Simulation summary

Calculations on LiTiPd2 [Fm-3m, no. 225] (wavelength: 633, thickness: 10) with GGA-PBEsol yield a least plasma energy over polarisations of 5.39 eV, a ratio of the second-greatest to the greatest of the three principal plasma energies of 1, a reflectance at 633 nm of 51 %, a plasmonic quality −ε1/ε2 at 633 nm of 0.00, a lightness L* of 79 and a redness a* of -6.
With r²SCAN, we obtain for ScZrN2 [R-3m] a least plasma energy over polarisations of 6.32 eV, a share of sunlight that a flat surface absorbs of 30 %, a plasmonic quality −ε1/ε2 at 633 nm of 4.09, a reflectance at 633 nm of 83 %, a contrast of the reflectance between polarisations at 633 nm of 13 points and a ratio of the second-greatest to the greatest of the three principal plasma energies of 1.
With GGA-PBEsol, we obtain for Zr2SeS2 [C2/m, no. 12] (wavelength: 633, thickness: 200) a least plasma energy over polarisations of 3.17 eV, a ratio of the second-greatest to the greatest of the three principal plasma energies of 0.96, a reflectance at 633 nm of 33 %, a plasmonic quality −ε1/ε2 at 633 nm of 0.00, a lightness L* of 61 and a redness a* of 2.
Calculations on ordered Ta0.5Nb0.5S2 [P-6m2, no. 187] (wavelength: 633, thickness: 10) with r²SCAN yield a least plasma energy over polarisations of 2.09 eV, a reflectance at 633 nm of 23 %, a plasmonic quality −ε1/ε2 at 633 nm of 0.00, a lightness L* of 57, a redness a* of 2 and a yellowness b* of -11.
With GGA-PBE, we obtain for TiV2C [I4/mmm, no. 139] (wavelength: 450, thickness: 10) a least plasma energy over polarisations of 4.05 eV, a reflectance at 450 nm of 59 %, a plasmonic quality −ε1/ε2 at 450 nm of 0.00, a lightness L* of 75, a redness a* of 4 and a yellowness b* of -9.
With r²SCAN, we obtain for TlSe [Fm-3m] a least plasma energy over polarisations of 6.14 eV and a share of sunlight that a flat surface absorbs of 40 %.
Calculations on Li5Pt3Sb3 [I-4m2, no. 119] with r²SCAN yield a least plasma energy over polarisations of 6.07 eV, a share of sunlight that a flat surface absorbs of 30 %, a plasmonic quality −ε1/ε2 at 633 nm of 3.08, a reflectance at 633 nm of 81 %, a transmittance of daylight through a film 10 nm thick of 77 % and a contrast of the reflectance between polarisations at 633 nm of 1 points.
Calculations on PbMgTa2O6 [R3] (wavelength: 633, thickness: 200) with GGA-PBEsol yield a least plasma energy over polarisations of 1.43 eV, a ratio of the second-greatest to the greatest of the three principal plasma energies of 0.64, a width of the clear window above the lowest plasmon of 0.00 eV, a reflectance at 633 nm of 42 %, a plasmonic quality −ε1/ε2 at 633 nm of 0.36 and a lightness L* of 60.
Calculations on Na4TlSe [Cmcm, no. 63] (wavelength: 633, thickness: 10) with GGA-PBE yield a least plasma energy over polarisations of 1.03 eV, a width of the clear window above the lowest plasmon of 0.00 eV, a reflectance at 633 nm of 48 %, a plasmonic quality −ε1/ε2 at 633 nm of 0.23, a lightness L* of 77 and a redness a* of -6.
With r²SCAN, we obtain for Cu3Te2 [P4mm, no. 99] a least plasma energy over polarisations of 2.86 eV, a share of sunlight that a flat surface absorbs of 55 %, a transmittance of daylight through a film 200 nm thick of 3 %, a reflectance at 633 nm of 22 %, a plasmonic quality −ε1/ε2 at 633 nm of 0.00 and a contrast of the reflectance between polarisations at 633 nm of 14 points.
With GGA-PBEsol, we obtain for Ac2AsTe [P63/mmc, no. 194] (wavelength: 633, thickness: 200) a least plasma energy over polarisations of 1.64 eV, a reflectance at 633 nm of 30 %, a plasmonic quality −ε1/ε2 at 633 nm of 0.00, a lightness L* of 61, a redness a* of 5 and a yellowness b* of -1.
With r²SCAN, we obtain for NaCu2Se2 [P42/m, no. 84] (wavelength: 633, thickness: 10) a least plasma energy over polarisations of 0.47 eV, a reflectance at 633 nm of 21 %, a plasmonic quality −ε1/ε2 at 633 nm of 0.00, a lightness L* of 53, a redness a* of -2 and a yellowness b* of -2.
With GGA-PBE, we obtain for WRePt2 [P4/mmm, no. 123] (wavelength: 633, thickness: 10) a least plasma energy over polarisations of 5.47 eV, a reflectance at 633 nm of 61 %, a plasmonic quality −ε1/ε2 at 633 nm of 0.02, a lightness L* of 82, a redness a* of 0.00 and a yellowness b* of -1.
With r²SCAN+rVV10, we obtain for AgSb5Te4 [R-3m] a least plasma energy over polarisations of 4.33 eV and a mean ε2 of the transitions between bands from 800 to 2500 nm of 89.9.
Calculations on ordered Na2.5Li0.5Sn [I-42d, no. 122] with r²SCAN yield a least plasma energy over polarisations of 2.87 eV, a share of sunlight that a flat surface absorbs of 51 %, a plasmonic quality −ε1/ε2 at 633 nm of 0.00, a reflectance at 633 nm of 27 %, a contrast of the reflectance between polarisations at 633 nm of 1 points and a ratio of the second-greatest to the greatest of the three principal plasma energies of 0.91.
Calculations on LiBiSb2 [P-3m1, no. 164] (wavelength: 350, thickness: 10) with GGA-PBEsol yield a least plasma energy over polarisations of 9.43 eV, a ratio of the second-greatest to the greatest of the three principal plasma energies of 0.87, a width of the clear window above the lowest plasmon of 0.07 eV, a reflectance at 350 nm of 88 %, a plasmonic quality −ε1/ε2 at 350 nm of 5.72 and a lightness L* of 98.
Calculations on K3Au4Zn5 [P-3m1] (wavelength: 633, thickness: 10) with r²SCAN+rVV10 yield a least plasma energy over polarisations of 1.84 eV, a ratio of the second-greatest to the greatest of the three principal plasma energies of 1, a reflectance at 633 nm of 64 %, a plasmonic quality −ε1/ε2 at 633 nm of 2.24, a lightness L* of 85 and a redness a* of -3.
Calculations on YAlSi3 [Imma, no. 74] (wavelength: 300, thickness: 10) with GGA-PBEsol yield a least plasma energy over polarisations of 5.07 eV, a ratio of the second-greatest to the greatest of the three principal plasma energies of 0.89, a reflectance at 300 nm of 67 %, a plasmonic quality −ε1/ε2 at 300 nm of 0.85, a lightness L* of 88 and a redness a* of 1.
Calculations on CaTl5PbH [P4/nmm, no. 129] (wavelength: 633, thickness: 10) with r²SCAN+rVV10 yield a least plasma energy over polarisations of 0.56 eV, a reflectance at 633 nm of 74 %, a plasmonic quality −ε1/ε2 at 633 nm of 1.08, a lightness L* of 88, a redness a* of 1 and a yellowness b* of 2.
With GGA-PBEsol, we obtain for Y2Mo3Sn4 [Immm, no. 71] (wavelength: 250, thickness: 10) a least plasma energy over polarisations of 0.86 eV and a ratio of the second-greatest to the greatest of the three principal plasma energies of 0.87.
Calculations on KCu4S3 [P4/mmm, no. 123] with r²SCAN+rVV10 yield a least plasma energy over polarisations of 1.22 eV, a share of sunlight that a flat surface absorbs of 75 %, a plasmonic quality −ε1/ε2 at 1064 nm of 0.00, a reflectance at 1064 nm of 15 %, a transmittance of daylight through a film 10 nm thick of 76 % and a contrast of the reflectance between polarisations at 1064 nm of 31 points.
Calculations on Li2MgBi [Fm-3m, no. 225] with r²SCAN+rVV10 yield a least plasma energy over polarisations of 6.02 eV, a share of sunlight that a flat surface absorbs of 44 %, a plasmonic quality −ε1/ε2 at 800 nm of 0.00 and a ratio of the second-greatest to the greatest of the three principal plasma energies of 1.
Calculations on Ta2N3 [P-4m2, no. 115] with r²SCAN yield a least plasma energy over polarisations of 2.09 eV, a share of sunlight that a flat surface absorbs of 60 % and a share of daylight that a film 20 nm thick passes of 30 %.
Calculations on SnNbS2 [P-6m2, no. 187] with r²SCAN yield a least plasma energy over polarisations of 2.18 eV, a share of sunlight that a flat surface absorbs of 50 %, a plasmonic quality −ε1/ε2 at 633 nm of 0.00 and a reflectance at 633 nm of 44 %.
With r²SCAN, we obtain for Zr4TiTe4 [I4/m, no. 87] (wavelength: 633, thickness: 10) a least plasma energy over polarisations of 2.43 eV, a ratio of the second-greatest to the greatest of the three principal plasma energies of 1, a reflectance at 633 nm of 50 %, a plasmonic quality −ε1/ε2 at 633 nm of 0.07, a lightness L* of 72 and a redness a* of 4.
With GGA-PBEsol, we obtain for MoSi [Pm-3m] (wavelength: 633, thickness: 10) a least plasma energy over polarisations of 7.97 eV, a ratio of the second-greatest to the greatest of the three principal plasma energies of 1, a width of the clear window above the lowest plasmon of 0.00 eV, a reflectance at 633 nm of 84 %, a plasmonic quality −ε1/ε2 at 633 nm of 2.07 and a lightness L* of 91.
Calculations on NaW2O6 [P4/mmm, no. 123] with r²SCAN yield a least plasma energy over polarisations of 4.51 eV, a share of sunlight that a flat surface absorbs of 41 %, a plasmonic quality −ε1/ε2 at 633 nm of 1.59, a reflectance at 633 nm of 58 %, a transmittance of daylight through a film 10 nm thick of 98 % and a contrast of the reflectance between polarisations at 633 nm of 1 points.
Calculations on CaPd2Al2 [P4/nmm, no. 129] (wavelength: 633, thickness: 10) with GGA-PBEsol yield a least plasma energy over polarisations of 4.30 eV, a ratio of the second-greatest to the greatest of the three principal plasma energies of 1, a reflectance at 633 nm of 73 %, a plasmonic quality −ε1/ε2 at 633 nm of 1.32, a lightness L* of 88 and a redness a* of -4.
Calculations on MoP2 [Cmc21, no. 36] (wavelength: 633, thickness: 10) with r²SCAN yield a least plasma energy over polarisations of 1.80 eV, a reflectance at 633 nm of 47 %, a plasmonic quality −ε1/ε2 at 633 nm of 0.00, a lightness L* of 75, a redness a* of -1 and a yellowness b* of 1.
Calculations on Hg4NbCl6 [P-31m, no. 162] with r²SCAN+rVV10 yield a least plasma energy over polarisations of 0.34 eV, a share of sunlight that a flat surface absorbs of 47 %, a plasmonic quality −ε1/ε2 at 633 nm of 0.02, a reflectance at 633 nm of 55 %, a transmittance of daylight through a film 10 nm thick of 83 % and a contrast of the reflectance between polarisations at 633 nm of 50 points.
Calculations on PtAlSi [F-43m, no. 216] with r²SCAN yield a least plasma energy over polarisations of 7.26 eV, a share of sunlight that a flat surface absorbs of 31 %, a plasmonic quality −ε1/ε2 at 633 nm of 2.46, a reflectance at 633 nm of 77 % and a transmittance of daylight through a film 10 nm thick of 75 %.
Calculations on NaPtB [Pbam, no. 55] (wavelength: 413, thickness: 10) with r²SCAN yield a least plasma energy over polarisations of 2.87 eV, a reflectance at 413 nm of 38 %, a plasmonic quality −ε1/ε2 at 413 nm of 0.00, a lightness L* of 48, a redness a* of 0.00 and a yellowness b* of -21.